Computed values

* monoclinic Ga3AlO6 (space group Cm): a photodiode's simulation (drift-diffusion, with HSE06's gap and AMSET on r2SCAN's bands) saturation photocurrent density 2462.1 A/cm², QE at 193 nm 100 %